CuK<sub>4</sub>RbO<sub>2</sub>S (P4/mmm, #123) / HSE06 / a-axis length: 5.218 Å / c lattice constant: 9.070 Å / density: 2.484 g/cm3 / average distance from each atom to its closest neighbor: 2.465 Å
InSc<sub>2</sub>YN<sub>4</sub> (I-4m2, #119), -2.4% biaxial strain in the (001) plane / r2SCAN / a-axis length: 4.550 Å / c lattice constant: 9.458 Å / density: 5.931 g/cm3 / average distance from each atom to its closest neighbor: 2.263 Å / d<sub>min</sub>(Y–first shell): 2.278 Å / longest Y bond length in the first coordination shell: 2.444 Å
ScGaAlN3 (P3m1) / r2SCAN / a-axis length: 3.026 Å / c lattice constant: 7.346 Å / density: 5.234 g/cm3 / average distance from each atom to its closest neighbor: 2.109 Å / d<sub>min</sub>(Al–first shell): 2.080 Å / longest Al bond length in the first coordination shell: 2.082 Å
tetragonal KN<sub>3</sub> / r2SCAN / a-axis length: 6.100 Å / c lattice constant: 7.016 Å / density: 2.064 g/cm3 / average distance from each atom to its closest neighbor: 1.619 Å; vs measured: a = 6.073, c = 7.144 Å (tetragonal, single crystal, 298 K, single-crystal X-ray diffraction), density = 2.038 g/cm³
Ga<sub>3</sub>InPSb<sub>3</sub> (P3m1, #156), -3% uniaxial strain along [1-100] / r2SCAN / a-axis length: 4.198 Å / c lattice constant: 14.25 Å / density: 5.389 g/cm3 / average distance from each atom to its closest neighbor: 2.575 Å / d<sub>min</sub>(Sb–first shell): 2.605 Å / longest Sb bond length in the first coordination shell: 2.738 Å
Pd5Hg (C2/m) / r2SCAN / a-axis length: 4.875 Å / b: 8.412 Å / c lattice constant: 4.882 Å / density: 12.90 g/cm3 / average distance from each atom to its closest neighbor: 2.790 Å / average bond length from Hg to its 12 closest atoms: 2.816 Å
GaInPAs (Pmm2, #25) / r2SCAN / a-axis length: 4.063 Å / b: 4.089 Å / c lattice constant: 5.817 Å / density: 4.990 g/cm3 / average distance from each atom to its closest neighbor: 2.457 Å / d<sub>min</sub>(Ga–first shell): 2.409 Å
In3GaSe3S (Cm) / r2SCAN+D3(BJ) / a-axis length: 16.73 Å / b: 3.911 Å / c lattice constant: 6.787 Å / density: 5.152 g/cm3 / average distance from each atom to its closest neighbor: 2.528 Å / conventional unit-cell parameter β: 97.30 °
Sn<sub>3</sub>Si<sub>5</sub>GeC<sub>3</sub> (Cm, #8) / r2SCAN / a-axis length: 6.427 Å / b: 11.13 Å / c lattice constant: 6.492 Å / density: 4.584 g/cm3 / average distance from each atom to its closest neighbor: 2.102 Å / conventional unit-cell parameter β: 109.3 °
CsH<sub>2</sub>N (Cm, #8) / HSE06 / a-axis length: 7.628 Å / b: 4.993 Å / c lattice constant: 4.377 Å / density: 3.146 g/cm3 / average distance from each atom to its closest neighbor: 1.516 Å / conventional unit-cell parameter β: 109.4 °; vs measured: CsH2N (P4/nmm): density = 3.7 g/cm³
ZnMg<sub>3</sub>O<sub>4</sub> (P3m1, #156) / r2SCAN / a-axis length: 3.239 Å / c lattice constant: 10.41 Å / density: 3.551 g/cm3 / average distance from each atom to its closest neighbor: 1.970 Å
BaSnF₆ (barium hexafluorostannate) (R3̄m, #166) / r2SCAN / a-axis length: 7.518 Å / c lattice constant: 7.418 Å / density: 5.077 g/cm3 / average distance from each atom to its closest neighbor: 2.074 Å